Simulation summary

Q: What does DFT (r2SCAN) give for a (111)-oriented tetragonal Ga4 Ir5 Zn1 surface (space group No. 123)?
A: The surface energy is 1.76 J/m2.

Q: What does r2SCAN+rVV10 give for the (010) surface of TiRh3Zn2 (space group Cmmm)?
A: The surface energy is 2.35 J/m2.

Task: estimate the DFT (r2SCAN) result for a (210)-oriented cubic Mo1 Ta2 Ti1 surface (space group No. 216).
Answer: surface energy 2.53 J/m2

Task: estimate the DFT (r2SCAN) result for a (100)-oriented monoclinic Bi1 Rh1 Sb1 surface (space group No. 14).
Answer: surface energy 0.77 J/m2